{"formula": "yttrium-doped P6₃mc GaN with 1.39% substitution on the gallium sublattice (6.1×10²⁰ dopant atoms/cm³)", "case": "neutral dopants in a periodic supercell, undoped r2SCAN lattice parameters, without SOC", "xc": "DFT (r2SCAN)", "remark": "not checked against measurements", "CB velocity ratio (doped/undoped, corrected for zone folding, at the E_F expected for 1 e⁻ per dopant)": 1, "Bloch spectral weight of the unfolded CB where E_F would lie if each dopant donated one electron [%]": 98, "proportion of conduction-band wavefunction weight on Y sites at E_F assuming one electron per dopant [%]": 0.5, "site-projected conduction-band weight (replaced atom, before doping, at the level reached with one electron per dopant) [%]": 0.5}
{"formula": "InN (P63mc) with Te on 2.78% of the N sites (8.9×10²⁰ cm⁻³)", "case": "periodic array of neutral dopants, at the undoped r2SCAN lattice, no spin-orbit coupling", "xc": "TASK on r2SCAN geometries", "remark": "not checked against measurements", "Fermi velocity relative to that of the undoped band, corrected for supercell zone folding": 1, "unfolded spectral weight at the Fermi wave vector k_F [%]": 94, "contribution of tellurium orbitals to the band on the Fermi surface (FS) [%]": 1.3, "pre-doping band weight on the replaced atom at E_F [%]": 1.7}
{"formula": "2H-MoS2 (P63/mmc) containing 2.3×10²¹ cm⁻³ substitutional Te_S defects (6.25% of S sites)", "case": "bulk layered structure, periodically repeated neutral impurities, r2SCAN+rVV10 lattice of the pure host, spin-orbit coupling not included", "xc": "r2SCAN on r2SCAN+rVV10 geometries", "remark": "not checked against measurements", "CB velocity ratio (doped/undoped, corrected for zone folding, at the E_F expected for 1 e⁻ per dopant)": 1.1, "Bloch spectral weight of the unfolded CB where E_F would lie if each dopant donated one electron [%]": 90, "proportion of conduction-band wavefunction weight on Te sites at E_F assuming one electron per dopant [%]": 3.8, "site-projected conduction-band weight (replaced atom, before doping, at the level reached with one electron per dopant) [%]": 1.8}
{"formula": "BP (space group F-43m) doped with S to 1.3×10²¹ cm⁻³ (3.12% substitution of P)", "case": "neutral dopants in a periodic supercell, undoped r2SCAN lattice parameters, without SOC", "xc": "LAK on r2SCAN geometries", "remark": "not checked against measurements", "Fermi velocity relative to that of the undoped band, corrected for supercell zone folding": 0.95, "unfolded spectral weight at the Fermi wave vector k_F [%]": 89, "contribution of sulfur orbitals to the band on the Fermi surface (FS) [%]": 5.7, "pre-doping band weight on the replaced atom at E_F [%]": 2.0}
{"formula": "β-Ga2O3 (C2/m) with Re on 4.17% of the Ga sites (1.6×10²¹ cm⁻³)", "case": "periodic array of neutral dopants, site beside 6 O, at the undoped r2SCAN lattice, site symmetry m, no spin-orbit coupling", "xc": "TASK on r2SCAN geometries", "remark": "not checked against measurements; dopant states pin the Fermi level, so the carrier count is an estimate", "CB velocity ratio (doped/undoped, corrected for zone folding, at the E_F expected for 1 e⁻ per dopant)": 0.97, "Bloch spectral weight of the unfolded CB where E_F would lie if each dopant donated one electron [%]": 96, "proportion of conduction-band wavefunction weight on Re sites at E_F assuming one electron per dopant [%]": 1.6, "site-projected conduction-band weight (replaced atom, before doping, at the level reached with one electron per dopant) [%]": 2.1}
{"formula": "BAs (F-43m) with Zn on 3.12% of the B sites (1.1×10²¹ cm⁻³)", "case": "periodic array of neutral dopants, at the undoped r2SCAN lattice, no spin-orbit coupling", "xc": "LAK on r2SCAN geometries", "remark": "not checked against measurements", "Fermi velocity relative to that of the undoped band, corrected for supercell zone folding": 0.94, "unfolded spectral weight at the Fermi wave vector k_F [%]": 71, "contribution of zinc orbitals to the band on the Fermi surface (FS) [%]": 8.1, "pre-doping band weight on the replaced atom at E_F [%]": 1.4}
{"formula": "Si3Ge in the P-4m2 structure with 1.04% substitution of Si by B (3.8×10²⁰ cm⁻³)", "case": "ordered alloy, periodic charge-neutral dopants, site bordering 4 Si, lattice of the undoped alloy from r2SCAN, site point group -42m, no spin-orbit coupling", "xc": "TASK on r2SCAN geometries", "remark": "not checked against measurements; another form is close in energy, and other methods may prefer it", "Fermi velocity relative to that of the undoped band, corrected for supercell zone folding": 1, "unfolded spectral weight at the Fermi wave vector k_F [%]": 99, "contribution of boron orbitals to the band on the Fermi surface (FS) [%]": 1.1, "pre-doping band weight on the replaced atom at E_F [%]": 0.7}
{"formula": "hexagonal 2H-WS2 (P63/mmc) with S sites 1% occupied by Te (3.7×10²⁰ dopants/cm³)", "case": "bulk layered structure, periodically repeated neutral impurities, r2SCAN+rVV10 lattice of the pure host, spin-orbit coupling not included", "xc": "r2SCAN on r2SCAN+rVV10 geometries", "remark": "not checked against measurements", "CB velocity ratio (doped/undoped, corrected for zone folding, at the E_F expected for 1 e⁻ per dopant)": 1.02, "Bloch spectral weight of the unfolded CB where E_F would lie if each dopant donated one electron [%]": 98, "proportion of conduction-band wavefunction weight on Te sites at E_F assuming one electron per dopant [%]": 0.9, "site-projected conduction-band weight (replaced atom, before doping, at the level reached with one electron per dopant) [%]": 0.3}
{"formula": "GaAlAs2 (P-4m2) with Si on 3.12% of the Ga sites (3.4×10²⁰ cm⁻³)", "case": "ordered alloy, periodic array of neutral dopants, at the undoped r2SCAN lattice, no spin-orbit coupling", "xc": "LAK on r2SCAN geometries", "remark": "not checked against measurements; the band is ill-defined at some k-points", "Fermi velocity relative to that of the undoped band, corrected for supercell zone folding": 0.98, "unfolded spectral weight at the Fermi wave vector k_F [%]": 81, "contribution of silicon orbitals to the band on the Fermi surface (FS) [%]": 7.7, "pre-doping band weight on the replaced atom at E_F [%]": 1.6}
{"formula": "P-4m2 phase of GaAlAs2 in which carbon substitutes for 6.25% of the arsenic atoms (1.4×10²¹ dopants per cm³)", "case": "periodically doped ordered alloy, neutral impurities, r2SCAN cell parameters from before doping, excluding SOC", "xc": "HSE06 on r2SCAN geometries", "remark": "not checked against measurements", "Fermi velocity relative to that of the undoped band, corrected for supercell zone folding": 0.98, "unfolded spectral weight at the Fermi wave vector k_F [%]": 90, "contribution of carbon orbitals to the band on the Fermi surface (FS) [%]": 1.8, "pre-doping band weight on the replaced atom at E_F [%]": 4.8}
{"formula": "substitutional Si_(1−x)Be_x (Fd-3m, x = 3.12%, [Be] = 1.5×10²¹ cm⁻³)", "case": "neutral dopants in a periodic supercell, undoped r2SCAN lattice parameters, without SOC", "xc": "DFT (r2SCAN)", "remark": "not checked against measurements", "Fermi velocity relative to that of the undoped band, corrected for supercell zone folding": 0.99, "unfolded spectral weight at the Fermi wave vector k_F [%]": 75, "contribution of beryllium orbitals to the band on the Fermi surface (FS) [%]": 4.9, "pre-doping band weight on the replaced atom at E_F [%]": 3.1}
{"formula": "Zr-doped Zn2SnO4 (P4122), 6.25% Zr_Zn, 1.5×10²¹ cm⁻³", "case": "periodic neutral impurity centers of point group 2, first coordination shell of 6 O, pristine r2SCAN lattice vectors, non-SOC calculation", "xc": "LAK on r2SCAN geometries", "remark": "not checked against measurements; another form is close in energy, and other methods may prefer it", "Fermi velocity relative to that of the undoped band, corrected for supercell zone folding": 0.88, "unfolded spectral weight at the Fermi wave vector k_F [%]": 89, "contribution of zirconium orbitals to the band on the Fermi surface (FS) [%]": 5.6, "pre-doping band weight on the replaced atom at E_F [%]": 0.9}
{"formula": "3C-SiC (F-43m) with Mg on 1.56% of the Si sites (7.6×10²⁰ cm⁻³)", "case": "periodic array of neutral dopants, at the undoped r2SCAN lattice, no spin-orbit coupling", "xc": "TASK on r2SCAN geometries", "remark": "not checked against measurements", "relative valence-band velocity after folding correction, at a hole filling of one per dopant": 0.82, "unfolded valence-band spectral weight retained at the filling level for one hole per dopant atom [%]": 65, "Mg contribution to the valence band at the one-hole-per-dopant level [%]": 1.2, "valence-band projection onto the replaced host atom prior to doping, at the Fermi level of one hole per dopant [%]": 0.4}